Simulation summary

[GGA-PBE] hexagonal CsRbMoO4 in P63mc, No. 186: magnetic moment = 0.00 μB per atom